Calculated properties

| formula | symmetry | system | method | remark | computed band gap [eV] | experimental value |
|---|---|---|---|---|---|---|
| ordered Sn0.5Si0.5O2 | C222_1 | - | GGA-PBEsol | - | 2.98 | - |
| Co | - | thin film exposing the (111) face, roughly 10 angstroms thick | LDA | doubtful | 0.00 | - |
| NiW | - | (110) film, about 9 Å thick, with Ru for the outermost W | r²SCAN | - | 0.00 | - |
| ScAlO3 | R3c | (11-20) surface, 10.1 Å film | GGA-PBEsol | - | 3.87 | - |
| ordered Ge0.25Si0.75 | P3m1 | - | HSEsol | - | 0.89 | - |
| SrBr2 | Pnma | (100) surface plane, 5.8 Å thin film | GGA-PBEsol | - | 4.43 | - |
| As2S3 | P-1 | 2D slab, 1 ML | HSE06@PBE | - | 3.14 | bulk As2S3 (amorphous): optical gap 2.39 eV (298 K, approximate) |
| ordered Sn0.6Ge0.4 | P4/mbm | (100) surface plane, 12.0 Å thin film | GGA-PBEsol | - | 0.00 | - |